First-principles data

With TASK, we obtain for substitutional W on an In site with added H near the amorphous Al2O3/amorphous In3GaZn2O8 interface (at a depth of 6.5 Å in amorphous In3GaZn2O8 from interface 1) (remark: one site in one model; shallow levels aren't counted) an energetically favored charge state with the Fermi level at the top of the valence band of amorphous In3GaZn2O8 of 4 e and a stable charge state with the Fermi level at the conduction band minimum of a-In3GaZn2O8 of 3 e.
Calculations on missing O atom with 2 H atoms added, near the boundary of amorphous HfO2 on amorphous In3GaZn2O8 (at a depth of 6.4 Å in amorphous In3GaZn2O8 from interface 1) with TASK (remark: one site in one model; shallow levels aren't counted; the passivant doesn't stay bonded at the defect) yield an energetically favored charge state with the Fermi level at the top of the valence band of amorphous In3GaZn2O8 of 4 e and a stable charge state with the Fermi level at the conduction band minimum of a-In3GaZn2O8 of 2 e.